N interstitial at the Σ5 (310)[001] symmetric tilt GB of CsCl-structured RuAl, GB solute coverage = 1.18 atoms nm⁻² by RPBE (remark: not checked against measurements) => segregation energy from the same sort of site in bulk RuAl (negative if bound) (most stable site) -0.72 eV